Within r²SCAN+rVV10, polar orthorhombic (Pca21) ZrO2 with N on 3.12% of the anion sites and Cl on 3.12% of the anion sites (stress-free, Zr32O60N2Cl2 cell) is found to have a Born effective charge Z* of Zr (average) of 5.35 e, a Born effective charge Z* of O (average) of -2.70 e, a Born effective charge Z* of N (average) of -3.28 e and a Born effective charge Z* of Cl (average) of -1.20 e.